hexagonal MgCd3 (space group P-6m2, no. 187) was studied in RPBE (remark: doubtful), where its Fermi-surface average of v_F equals 10.58 10⁵ m/s.
Within DFT (LDA), tetragonal NaMnAs (space group P4/nmm, no. 129) (-1.2% biaxial strain in the (110) plane) (remark: doubtful: the gap is so narrow that the bands may be inverted) is found to have a hole effective mass (harmonic mean over directions) of 0.377 m₀.